[B2GP-PLYP-D3(BJ)//ωB97X-D3(BJ)] gaseous Mn(NH2)(CO)3, name: amidotricarbonylmanganese: E(triplet) − E(singlet) = 1.36 eV